Computed values

- Pd$_{5}$Ag$_{2}$Si$_{3}$ (P1): r2SCAN volume 14.9 Å³ per atom
- (101)-oriented CoRhSi surface (Pnma): r2SCAN surface formation energy 2.34 J/m^2
- NiAl$_{3}$O$_{4}$(OH)$_{4}$ (P2$_{1}$): r2SCAN+U volume 7.5 Å³ per atom
- ScVAsSe$_{2}$ (P2$_{1}$/m): r2SCAN+rVV10 volume 20.9 Å³ per atom
- CoAuO$_{2}$ (P6$_{3}$/mmc): r2SCAN B$_{0}$ 214 GPa
- Hf$_{6}$Ni$_{2}$B (P-62m), NSP calculation: r2SCAN volume 17.4 Å³ per atom
- Cs$_{2}$(O$_{3}$)$_{2}$(O$_{2}$)Cl$_{2}$ (Cmmm): r2SCAN (remark: the magnetic order is undecided) net magnetization 0.08 Bohr magnetons per atom
- InSnBSe5 (P3): r2SCAN+rVV10 computed smallest direct gap 0.54 eV